BaAgSF (P4/nmm), F on S's site, in the growth that favours it most by r²SCAN with HSE06 band edges (remark: further charges may be stable) => formation energy with Fermi level at valence band top (charge +1) 0.63 eV
K5AuAs2 (P63/mmc) by r²SCAN+SOC (remark: The undoped crystal's own electrons and holes change the coefficient by 10 μV/K or more up to 10¹⁸ per cm³ at 600 K and up to 10¹⁹ at 900 K, and the second set's often at heavier doping and lower temperature too. Those values, of which some even have their sign reversed, hang on the gap, and on giving electrons and holes the same relaxation time. r2SCAN usually makes a gap too narrow. HSE06 gives these bands a gap of 1.00 eV) => undoped Seebeck coefficient (a, 600 K) -493 μV/K, undoped Seebeck coefficient (a, 900 K) -338 μV/K, undoped Seebeck coefficient (c, 600 K) -598 μV/K, undoped Seebeck coefficient (c, 900 K) -420 μV/K
NiPt3 (Cmmm) by r²SCAN+SOC => magnetic anisotropy constant 1.23 MJ/m³, magnetic anisotropy energy 0.44 meV per magnetic atom, magnetic anisotropy field 9.2 T, magnetic hardness parameter 3.69, bound on the energy product 23 kJ/m³
V3MnFe2 (Cmmm) by r²SCAN+SOC => magnetic anisotropy constant 0.070 MJ/m³, magnetic anisotropy energy 0.0057 meV per magnetic atom, magnetic anisotropy field 0.65 T, magnetic hardness parameter 1.09, bound on the energy product 15 kJ/m³